Simulation summary

DFT-PBEsol gives antifluorite dilithium oxide (biaxial ε_∥ = +2.4%, (110) plane) a strain energy per atom of 4.594 meV atom⁻¹ and an average in-plane normal stress (+ tensile, − compressive) of 4.266 GPa.